First-principles data

[PBEsol at r2SCAN's lattice] 4H-silicon carbide (P63mc), C_{i}–P_{C} pair, 4H host, C1-symmetric defect of net charge +1: d(C–C) at the defect = 1.478 angstrom